DFT results

Within PBEsol ΔSCF on r2SCAN+rVV10 geometries, a Co atom (in C11H10Co2O5; bonded to 4 C, and to 4 Co of the surface) of the adsorbed product of the step CCTBA → CO* + C11H10Co2O5* (CCTBA dissociates at its Co-C bond) on adsorbate-free Co (0001) facet (adsorbed at an areal density of 1.19/nm²) (remark: its lab check passed, but had no case like this; the product may have lower forms; about the mean of a spin-split line; less sure for a transition metal in a compound) is found to have a binding energy offset of the cobalt 2p3/2 photoemission peak from the substrate's own peak of 0.65 eV.